Calculated properties

Task: estimate the linear response in PBEsol result for Nb2Se in P4/nmm.
Answer: electron-phonon coupling constant 0.67

Q: What does linear response in PBEsol give for cubic YbCu4Cd in F-43m?
A: The electron-phonon coupling constant is 0.19.

Q: What does linear response in PBEsol give for hexagonal Ca2ZnGa2Si in P-6m2?
A: The electron-phonon coupling constant is 0.34.

Task: estimate the linear response in PBEsol result for CaHgPb in P63mc.
Answer: electron-phonon coupling constant 0.33

Q: What does linear response in PBEsol give for rhombohedral Pb4As3 in R-3m?
A: The electron-phonon coupling constant is 0.45.

Task: estimate the linear response in r²SCAN result for Ti4Tc in I4/m.
Answer: electron-phonon coupling constant 0.82

Q: What does linear response in PBEsol give for hexagonal YbMgGa4 in P-6m2?
A: The electron-phonon coupling constant is 0.20.

Q: What does linear response in PBEsol give for hexagonal Hf2NS in P6_3/mmc?
A: The electron-phonon coupling constant is 0.64.

Q: What does linear response in PBEsol give for Th2PoTe in Fm-3m?
A: The electron-phonon coupling constant is 0.09.

Q: What does linear response in PBEsol give for tetragonal BaPdPtZn2 in I4mm?
A: The electron-phonon coupling constant is 0.28.

Task: estimate the linear response in PBEsol result for hexagonal Sc3CoAl3Ge2 in P-62m.
Answer: electron-phonon coupling constant 0.21

Q: What does linear response in PBEsol give for tetragonal Mo2CH in I4_1/amd?
A: The electron-phonon coupling constant is 0.81.

Q: What does linear response in PBEsol give for tetragonal NaAlGe in P4/nmm?
A: The electron-phonon coupling constant is 0.39.

Q: What does linear response in r²SCAN give for hexagonal Mg2PdB2 in P-6m2?
A: The electron-phonon coupling constant is 0.48.

Q: What does linear response in PBEsol give for tetragonal BaRu2P2 in I4/mmm?
A: The electron-phonon coupling constant is 0.21.

Task: estimate the linear response in PBEsol result for tetragonal CaInSn2 in P4/mmm.
Answer: electron-phonon coupling constant 0.74

Q: What does linear response in PBEsol give for AuBi2 in Pa-3?
A: The electron-phonon coupling constant is 0.76.

Task: estimate the linear response in r²SCAN result for trigonal Ti6In2H in P-3m1.
Answer: electron-phonon coupling constant 0.57

Task: estimate the linear response in PBEsol result for orthorhombic LaPd in Cmcm.
Answer: electron-phonon coupling constant 0.41

Task: estimate the linear response in PBEsol result for β-WB in Cmcm.
Answer: electron-phonon coupling constant 0.67

Task: estimate the linear response in PBEsol result for Y2RhAg in P4/mmm.
Answer: electron-phonon coupling constant 0.35

Task: estimate the linear response in PBEsol result for tetragonal Nb2MoAl in P4_2/mmc.
Answer: electron-phonon coupling constant 1.52

Q: What does linear response in PBEsol give for hexagonal Pt2CdBi in P-6m2?
A: The electron-phonon coupling constant is 0.35.

Task: estimate the linear response in PBEsol result for tetragonal LuCuSb2 in P4/nmm.
Answer: electron-phonon coupling constant 0.39